DFT results

gaseous SiHMe, name: hydrido(methyl)silicon by binary-encounter-Bethe (BEB) theory on Hartree-Fock orbitals with an ωB97M-V threshold (remark: not checked against measurements) => total ionization cross section at an incident electron energy of 10 eV 0.374 Å², total ionization cross section at an incident electron energy of 12 eV 0.928 Å², total ionization cross section at an incident electron energy of 15 eV 1.90 Å², total ionization cross section at an incident electron energy of 20 eV 3.66 Å², total ionization cross section at an incident electron energy of 30 eV 5.88 Å², total ionization cross section at an incident electron energy of 50 eV 7.26 Å²
gaseous PdBr, name: palladium monobromide by binary-encounter-Bethe (BEB) theory on Hartree-Fock orbitals with an ωB97M-V threshold (remark: not checked against measurements; its ionization threshold is unsure; Hartree-Fock's electronic state may differ from DFT's) => total ionization cross section at an incident electron energy of 10 eV 0.284 Å², total ionization cross section at an incident electron energy of 12 eV 1.26 Å², total ionization cross section at an incident electron energy of 15 eV 2.87 Å², total ionization cross section at an incident electron energy of 20 eV 5.27 Å², total ionization cross section at an incident electron energy of 30 eV 8.01 Å², total ionization cross section at an incident electron energy of 50 eV 9.87 Å²
gaseous SiCl2Br, name: bromodichlorosilyl radical by binary-encounter-Bethe (BEB) theory on Hartree-Fock orbitals with an ωB97M-V threshold (remark: not checked against measurements) => total ionization cross section at an incident electron energy of 10 eV 0.132 Å², total ionization cross section at an incident electron energy of 12 eV 0.375 Å², total ionization cross section at an incident electron energy of 15 eV 1.75 Å², total ionization cross section at an incident electron energy of 20 eV 4.96 Å², total ionization cross section at an incident electron energy of 30 eV 9.08 Å², total ionization cross section at an incident electron energy of 50 eV 12.2 Å²
gaseous CrBr2, name: chromium dibromide by binary-encounter-Bethe (BEB) theory on Hartree-Fock orbitals with an ωB97M-V threshold (remark: not checked against measurements; its ionization threshold is unsure; Hartree-Fock's electronic state may differ from DFT's) => total ionization cross section at an incident electron energy of 10 eV 0.0142 Å², total ionization cross section at an incident electron energy of 12 eV 0.475 Å², total ionization cross section at an incident electron energy of 15 eV 2.55 Å², total ionization cross section at an incident electron energy of 20 eV 5.47 Å², total ionization cross section at an incident electron energy of 30 eV 8.78 Å², total ionization cross section at an incident electron energy of 50 eV 11.0 Å²
gaseous SnHEt, name: ethylhydridotin by binary-encounter-Bethe (BEB) theory on Hartree-Fock orbitals with an ωB97M-V threshold (remark: not checked against measurements) => total ionization cross section at an incident electron energy of 10 eV 0.614 Å², total ionization cross section at an incident electron energy of 12 eV 1.50 Å², total ionization cross section at an incident electron energy of 15 eV 2.86 Å², total ionization cross section at an incident electron energy of 20 eV 5.41 Å², total ionization cross section at an incident electron energy of 30 eV 8.59 Å², total ionization cross section at an incident electron energy of 50 eV 10.6 Å²
gaseous P(SiH3)3, name: tris(silyl)phosphine by binary-encounter-Bethe (BEB) theory on Hartree-Fock orbitals with an ωB97M-V threshold (remark: not checked against measurements) => total ionization cross section at an incident electron energy of 10 eV 0.132 Å², total ionization cross section at an incident electron energy of 12 eV 0.805 Å², total ionization cross section at an incident electron energy of 15 eV 2.99 Å², total ionization cross section at an incident electron energy of 20 eV 7.26 Å², total ionization cross section at an incident electron energy of 30 eV 12.9 Å², total ionization cross section at an incident electron energy of 50 eV 16.3 Å²
gaseous TeI, name: tellurium monoiodide by binary-encounter-Bethe (BEB) theory on Hartree-Fock orbitals with an ωB97M-V threshold (remark: not checked against measurements) => total ionization cross section at an incident electron energy of 10 eV 0.506 Å², total ionization cross section at an incident electron energy of 12 eV 1.58 Å², total ionization cross section at an incident electron energy of 15 eV 3.86 Å², total ionization cross section at an incident electron energy of 20 eV 6.55 Å², total ionization cross section at an incident electron energy of 30 eV 9.37 Å², total ionization cross section at an incident electron energy of 50 eV 10.7 Å²
gaseous GaCl(NMe2)2, name: chlorobis(dimethylamido)gallium by binary-encounter-Bethe (BEB) theory on Hartree-Fock orbitals with an ωB97M-V threshold (remark: not checked against measurements) => total ionization cross section at an incident electron energy of 10 eV 0.334 Å², total ionization cross section at an incident electron energy of 12 eV 0.914 Å², total ionization cross section at an incident electron energy of 15 eV 2.65 Å², total ionization cross section at an incident electron energy of 20 eV 7.05 Å², total ionization cross section at an incident electron energy of 30 eV 13.7 Å², total ionization cross section at an incident electron energy of 50 eV 19.4 Å²